DFT results

| Formula | Space group | System | Theory | Remark | N↑ − N↓ in the atom's Voronoi cell [electrons] |
|---|---|---|---|---|---|
| diamond cubic Si | Fd-3m | Au on Si's site next to B on Si's site, charge 0, spin 1, about C1 symmetry, nucleus: Si with 3 Si at 2.34 to 2.38 Å and 1 Au at 2.48 Å, 4.06 Å from the atom with the most spin | DD-PBE0 on HSE06 geometries | the ground state is unsure | 0.188 |